Computed values

Compound & Symmetry & System & Functional & Remark & Result \\
\hline
Ni deposition on the (111) face of Ni via thermal ALD half-cycles of Ni(acac)2 and N₂O & - & doses: 10 Pa for 2 s then 100 Pa for 10 s, with 5 s purges, acac: acetylacetonate & a mean-field microkinetic model on r²SCAN+rVV10//rev-vdW-DF2 (worse than guessing on published processes) & this model missed its lab check; the model has no sink for the precursor's carbon, so any that stays limits growth & lower limit of the ALD temperature window (scanned from 50 to 400 °C) 250 °C \\
hydroxylated α-cristobalite SiO₂(101) (single silanols, 4.9 OH/nm²) & - & reaction O-SiHCl2* + H2 → O-SiH2Cl* + HCl (co-reactant's ligand exchange; following O-H* + SiHCl3 → O-SiHCl2* + HCl; the grafted Si is bonded to one O of the surface), periodic cell with a 1.63 nm² cross section & r²SCAN+rVV10 & this method missed its lab check on barriers & Ea (from the adsorbed state) 2.03 eV; transition-state energy relative to the separated reactants 1.98 eV; reverse activation barrier Ea,r with respect to the adsorbed products 1.11 eV \\
zinc blende InP & - & Hf in an interstitial position, ground-state configuration along the migration path & GGA-PBEsol & the same calculation in r2SCAN missed its lab check & minimum principal component of the elastic dipole tensor, charge state +2, Fermi level at the valence band maximum (positive for expansion) 9.6 eV; middle principal elastic dipole moment at charge +2, Fermi level at VBM (sign convention: positive expands the crystal) 12.4 eV; largest principal elastic dipole component, q = +2, Fermi level referenced to and set at the VBM (positive sign for lattice dilation) 13.4 eV \\
bare Pt(111) & - & ordered monolayer of the carboxylic acid C5H10O2 (R-COOH → RCOO* + ½ H2, R = butyl), 3.75 molecules per nm², 1 per cell & optB88-vdW on rev-vdW-DF2 geometries & not checked against measurements & ΔE_rxn per molecule (vs uncoated surface + gas, negative if favourable) -0.76 eV \\
hydroxylated hexagonal La2O3(0001), with 10.0 OH per nm² & - & band of the O-H stretch of weakly hydrogen-bonded OH bonded to Hf and two La (one mode per cell) at the reacting site after the step O-H* + O-HfCl3* → (O)2HfCl2* + HCl (earlier: HfCl4 binds at O-H and loses Cl as HCl), 1.2 nm² cell & r²SCAN+rVV10 & such values missed their lab check in r2SCAN+rVV10; one of several forms of this termination; the product may have lower forms; rough for a hydrogen-bonded group & anharmonic wavenumber estimated from a Morse potential 3507 cm^-1 \\
reactant complex of the gas-phase protolysis TaH3Cp2 + CH3SH → TaH3(CH3S)Cp + CpH & - & in the singlet electronic state & PW6B95-D3(BJ)//ωB97X-D3(BJ) & not checked against measurements & relative enthalpy at 298 K (vs. separated reactants) -18.5 kJ/mol \\
amorphous ternary oxide containing gallium and zinc in a mole ratio of 1 to 5 & - & O atom (bonded to 1 Ga and 3 Zn; 2.75 Å from the defect) at an O vacancy (charge 0; the missing O was bonded to 1 Ga and 2 Zn; nearest metals Ga at 1.5 Å, Zn at 1.5 Å, Zn at 2.2 Å, Zn at 3.2 Å and Zn at 3.6 Å) & r²SCAN & not checked against measurements; a learned potential made the glass; with the core hole its sign may differ & initial-state O 1s core-level binding energy shift relative to the O average in the defect-free film 0.19 eV; initial-state oxygen 1s core-electron binding energy minus that of the same atom without the defect -0.04 eV \\
the reaction HCOOH* → HCO* + OH* on Mo(110) precovered with 6.2 O per nm² & - & 1.12 nm² cell & optB88-vdW//rev-vdW-DF2 & the same calculation in rev-vdW-DF2 missed its lab check on clean surfaces' barriers; the layer rearranges into a higher form than its reference, and a lower one may exist & transition-state energy relative to the adsorbed reactant 0.31 eV; reverse Ea relative to isolated adsorbed products 1.62 eV; transition-state energy relative to that on the clean surface, both referenced to the gas phase 0.54 eV \\
Nb(110) with its terrace covered by 0.8 Br per nm² & - & etch step *NbBr2 + *Br → NbBr3(g) (the Nb is an adatom, and takes Br from the terrace), lateral cell area of 1.23 nm² & RPBE//r²SCAN+rVV10 & not checked against measurements; the open-shell product is less sure & energy of reaction with the products at infinite separation 4.25 eV; desorption energy (E_des) of the gas-phase product 3.81 eV \\
Cl-terminated Ge(001)-(2×1) except at the reaction site & - & reaction Ge2H6(g) → Ge2H5* + H* (dissociative adsorption) at the two atoms of one dimer (bare Ge and bare Ge), 2.56 nm² slab cell & r²SCAN+rVV10 & - & ZPE correction to the activation barrier, relative to the adsorbed state -0.02 eV; ZPE(TS) − ZPE(separated reactants) -0.02 eV; change in the pre-reaction adsorption energy on including ZPE 0.00 eV; ΔE_ZPE of the product state, referenced to the separated reactants 0.05 eV \\
bond-breaking step that turns adsorbed HCHO into adsorbed CH₂ plus oxygen adatom on Si/Ti-terminated Ti₅Si₃(0001) & - & - & rev-vdW-DF2 & this method missed its lab check; the program warned about an electronic state & transition-state energy relative to the adsorbed reactant 0.56 eV; apparent activation barrier, referenced to the gas-phase reactant -2.60 eV \\
ordered Mg₀.₇₅Cd₀.₂₅Te & P4̄3m & Rh dopant on a Mg site, atomically ordered alloy, each species in equilibrium with its pure elemental phase & r²SCAN+rVV10 with HSE06 band edges & not checked against measurements & formation energy for EF in the middle of the band gap 3.28 eV; q minimizing the formation energy E_f(q) at EF = Eg/2 above the VBM 0.00 e \\
hydroxylated α-Al2O3(0001), with 15.3 bridging OH per nm² & - & Al atom (in C6H14AlO2; bonded to 2 O, and to 3 O of the surface) of the adsorbed product of the step O-H* + Al(OiPr)3 → O-Al(OiPr)2* + iPrOH, coverage 0.73 per nm² & HSE06 ΔSCF on r²SCAN+rVV10 geometries & not checked against measurements; the product may have lower forms & core-level Al 2p3/2 binding-energy shift (relative to Al bonded to 3 O in gaseous Al(OiPr)3) -2.06 eV \\
clean Ti(0001) & - & reaction NH3 → NH2* + H* (dissociative adsorption), 1.19 nm² slab cell & rev-vdW-DF2//r²SCAN+rVV10 & r2SCAN+rVV10 missed its lab check on barriers; its electronic state is in doubt; r2SCAN+rVV10's magnetism here may be an artefact & activation barrier from the adsorbed state 0.44 eV; transition-state energy relative to the separated reactants -0.71 eV; reverse activation barrier Ea(rev) 1.79 eV \\
elementary step N₂O* → NO* + N* on CH₂CHCHCH₂-covered Ru(0001) with 2.0 preadsorbed CH₂CHCHCH₂ per nm² & - & simulation cell of 1.02 nm² in the surface plane & rev-vdW-DF2 & not checked against measurements & reaction energy at infinite separation of the adsorbed species -2.06 eV \\
adsorbed Co monomer at a type-B step (triangular microfacet) on Ir(111) & - & - & r²SCAN+rVV10 & this method missed its lab check on barriers & Ed on the upper terrace (hop mechanism) 0.204 eV; Ea for hopping along the step foot 0.567 eV; barrier for adatom descent by rolling over the step edge, from the upper-edge site 0.403 eV; EES (hopping), descent saddle relative to terrace saddle 0.222 eV; descent saddle-point energy for the exchange mechanism, relative to the upper-edge adsorption site 0.775 eV; ESB for descent by exchange (descent transition state relative to terrace transition state) 0.594 eV \\
the aqueous cleavage of the Zr-N bond of Zr(OH)3-NHZr(OH)3 (a cluster model of the oxidised surface of a nitride of Zr) by HF2⁻ & - & 3 further explicit waters, etchant at 1 mol/L, a path on which the metal first binds the new group & PBE0-D3(BJ)/SMD//B3LYP-D4 & this method missed its lab check; includes the metal's uptake of water; the metal may hold too few waters; forms with a further bridge, which can be much lower, were left out & relative Gibbs energy of the pre-reactive complex (25 °C, separated reactants as zero) -113.0 kJ/mol; relative Gibbs energy of TS1 (Zr-F formation, 25 °C, separated reactants taken as zero) -89.2 kJ/mol; ΔG for forming the first intermediate, with the bond unbroken and a new non-water ligand on the metal, from the separate reactants at 25 °C -144.1 kJ/mol; ΔG_TS2 relative to the free reactants (Zr-F bond forming, T = 25 °C) -126.0 kJ/mol; Gibbs free energy of the second intermediate (bond intact, new non-water ligand on the metal) relative to the separated reactants at 25 °C -183.2 kJ/mol; Gibbs energy ΔG of the Zr–N bond-breaking transition state TS3 at 25 °C referenced to infinitely separated reactants -121.9 kJ/mol \\
a-InGaZnO (In:Ga:Zn = 2:3:1) & - & O atom (of a hydroxyl; neighbours Ga at 1.93 Å (which has 4 O), Ga at 2.17 Å (5 O); H at 0.971 Å; 0.97 Å from the defect) at interstitial H (charge +1; as a hydroxyl; nearest metals Ga at 2.4 Å, Ga at 2.7 Å, Ga at 2.7 Å, Ga at 3.4 Å and In at 3.5 Å), spectral broadening 1 eV, measured ZnO peak used as the energy calibration standard & LAK with a full core hole on r²SCAN geometries & not checked against measurements; a learned potential made the glass & O K-edge absorption cross section at the 1st of 3 peaks 1.74 Mb; absolute height of the 2nd of 3 peaks in the oxygen K-edge absorption spectrum 0.80 Mb; oxygen K-edge X-ray absorption cross section at peak 3 of 3 0.42 Mb \\
baddeleyite-type HfO₂ & - & O vacancy paired with a Sc dopant on a Hf site, charge +2, spin 1/2, on the O site with 3 Hf at a mean 2.08 Å, about C1 symmetry, nucleus: Hf with 7 O at 2.04 to 2.31 Å, 2.31 Å from the atom with the most spin & HSE & - & atomic spin population (Voronoi partitioning) -0.010 electrons; Nd↑ − Nd↓ in the atom's PAW sphere -0.009 electrons \\
ordered In₀.₅Al₀.₅P & P4̄m2 & Ti dopant on an Al site & DD-RSH-CAM & this method missed its lab check on levels & ZPL energy for hole capture by the -1 charge state 1.69 eV; lattice reorganization energy λ (h⁺ capture, initial q = -1) 0.17 eV; average phonon energy for hole capture in charge state -1 37 meV; Huang–Rhys factor (lower bound) for hole capture in the -1 charge state 4.6; classical hole capture barrier (q = -1) 3.39 eV; PL peak position for radiative hole capture by the -1 charge state 1.52 eV \\
ZB AsGa & - & As vacancy paired with a N dopant on an As site, overall spin moment 0 μB when the defect charge is +1, 1 μB when it is 0 & HSE & one charge is never the lowest (negative U); from an extrapolated curve; such barriers missed their lab check, and real ones can be far lower & electron capture barrier Eb (classical, CCD, initial charge state q = +1) 0.00 eV \\
amorphous ternary oxide containing indium and zinc in a mole ratio of 1 to 5 & - & O atom (bonded to 1 In and 3 Zn at 1.97 to 2.09 Å), pristine, quenched model 6 & r²SCAN with semicore states & such values missed their lab check; a learned potential made the glass & electric quadrupole coupling constant C_Q of the O-17 nucleus -2.21 MHz \\
clean (110) face of GeO₂ in the tetragonal rutile structure & - & etch step *OH + *OH → *O + H2O(g) (H2O forming from OH and a neighbouring OH; once the site has reacted with 2 HCl), periodic slab with a lateral area of 1.07 nm² & r²SCAN+rVV10 & sensitive to the slab's thickness; charges from the smooth valence density & Bader charge on the reacting H in the TS 0.64 e \\
monoclinic O₂Zr & - & O vacancy paired with a Si dopant on a Zr site, charge +1, spin 1/2, on the O site with 3 Zr at a mean 2.09 Å, about C1 symmetry, nucleus: O with 4 Zr at 2.12 to 2.34 Å, 2.12 Å from the atom with the most spin & DD-PBE0 on HSE06 geometries & this charge is never the stable one & ¹⁷O hyperfine coupling (Axx + Ayy + Azz)/3 -8.85 MHz; ¹⁷O dipolar hyperfine coupling T (A∥ = a_iso + 2T) -1.71 MHz; e²qQ/h for ¹⁷O -0.64 MHz; atomic spin population (Voronoi partitioning) 0.013 electrons \\
2H-phase MoSe₂ (P63/mmc) with 4.17% W-for-Mo substitution (dopant concentration 6.7×10²⁰ cm⁻³) & - & bulk layered compound, periodic impurities in the neutral charge state, lattice vectors from r2SCAN+rVV10 before doping, SOC off & HSE06 on r²SCAN+rVV10 geometries & not checked against measurements & CB group velocity divided by that of the pristine host, corrected for supercell folding and taken at the level one electron per impurity atom would reach 1.01; conduction-band unfolding weight at the nominal Fermi energy for one electron per impurity 99 %; W contribution to the conduction band at the energy reached by filling it with one electron per dopant 2.1 %; fraction of the conduction band on the replaced host atom prior to doping, at the filling level for one electron per dopant 3.1 % \\
Ge_2O≡Ge dangling bond near the Ge(001)/Al₂O₃ interface & - & 0.3 Å into the Ge from interface 2, the lower (001) face of Ge against Al2O3, total charge 0, reaction: Ge-H + HF → Ge-F + H2 & HSE & one path at one site in one model; not checked against measurements & TS energy vs. isolated neutral passivated site + HF(g) 1.74 eV; total-energy change from separated reactants to separated products 0.18 eV \\
Si–O bond cleavage by aqueous OH⁻ in the low-k organosilicate cluster model Si(CH₃)F₂-OSiH₃ & - & explicit solvation by 3 further H2O, 1 mol dm⁻³ etchant, by an associative mechanism & B3LYP-D4/C-PCM & this method missed its lab check & Gibbs free energy at 25 °C of the upper point relative to the lower point (points taken from the ωB97M-V barrier) 42.0 kJ/mol \\
fluorinated w-ZnO(101̄0), 11.9 F nm⁻² & - & C atom (bonded to 3 H and C; one of 2 alike) of intact adsorbed acetylacetone (enol), adsorbate coverage of 0.75 per nm² & r²SCAN+rVV10 & the surface is metastable, as it has a lower form; at best metastable, as a reacted form is lower; a bond of the surface opens & smallest bonded C–H distance 1.09 Å; longest C–H bond 1.10 Å; length of the C–C bond 1.47 Å; height h above the top non-H atom of the adsorbate-free slab 1.4 Å \\
phosphosilicate glass with one P to eight Si (modelled as Si32P4O74) & - & one NO molecule, at one cell's bottleneck, in a ring of 6 Si, 2 P and 8 O atoms, centred 1.5 Å from the nearest atom of the undisturbed glass, closest contact N to O 2.16 Å & r²SCAN+rVV10 & the glass is a bond-switching model; the search can miss sites where the gas takes an electron or reacts & jump length across the barrier 1.6 Å; max net atomic shift over the hop (glass atoms only) 1.1 Å; energy barrier for that single jump from its higher-energy side at coarser settings 0.08 eV; single-hop migration barrier from the deeper site (coarser settings) 0.16 eV \\
diamond cubic Si & - & Co in an interstitial position paired with a substitutional Zn atom, overall spin moment 1 μB when the defect charge is 0, 2 μB when it is -1 & HSE & the spin is unsure; such values missed their lab check & Franck–Condon shift dFC in charge state 0, from the geometry of charge state -1 0.11 eV; mean number of phonons emitted (Huang–Rhys factor) on relaxing in charge state 0 from the charge -1 geometry 5.4; ħΩ (charge 0, 0/-1 configuration coordinate) 19 meV; Franck–Condon shift dFC in charge state -1, from the geometry of charge state 0 0.13 eV; mean number of phonons emitted (Huang–Rhys factor) on relaxing in charge state -1 from the charge 0 geometry 5.9; ħΩ (charge -1, 0/-1 configuration coordinate) 23 meV \\
(111)-oriented β-PbF₂ surface & - & reaction Pb(CO)* + 2 F* → Pb vacancy + PbF2(CO)(g) at a top Pb atom (originally bonded to 7 F), lateral cell area of 1.35 nm² & r²SCAN+rVV10 & not checked against measurements; a state may be metastable; the vacancy's form may be peculiar to r2SCAN+rVV10 & E_des(etch product) 1.53 eV \\
arsenic vacancy (V_As) close to the interface of gallium-terminated GaAs(001) with HfO₂ & - & depth 4.7 Å into GaAs from interface 1 (top cation-terminated GaAs(001)/HfO₂ interface), bonded to 4 Ga & r²SCAN & one site in one model; shallow levels aren't counted; the defect moves or rebonds away from this site & stable charge state at the VBM of GaAs 1 e; most stable defect charge when the Fermi energy is at the bottom of the GaAs conduction band -3 e \\